- HoCoGe3 (holmium cobalt germanide) (Cmmm), (110) surface plane, ISPIN = 1: r2SCAN work function 4.5 eV